DFT results

With r²SCAN, we obtain for a silver atom occupying a titanium lattice site (Ag(Ti)) (site 1 of 2) in hexagonal BTO in #194 (site fraction 1/6) a total magnetic moment per cell of 1 Bohr magnetons and a maximum site-projected spin moment of 0.393 Bohr magnetons.
With HSE06, we obtain for a neutral selenium-site vacancy (V(Se)) (3-fold site) in EuMo6Se8 in #148 (supercell size: 30 atoms) a total magnetic moment per cell of 13.98 Bohr magnetons and a maximum site-projected spin moment of 6.944 Bohr magnetons.
With PBEsol+SOC, we obtain for a hafnium atom occupying a scandium lattice site (Hf(Sc)) in Cl5Cs2Sc in #123 (site fraction 1/4) a total magnetic moment per cell of 0.991 Bohr magnetons, a maximum site-projected spin moment of 0.355 Bohr magnetons and a largest orbital moment magnitude on any atom of 0.296 Bohr magnetons.
With HSE06, we obtain for a vanadium atom occupying a tungsten lattice site in Al2O6W in #136 (site fraction 1/4) (remark: doubtful) a total magnetic moment per cell of 0.999 Bohr magnetons.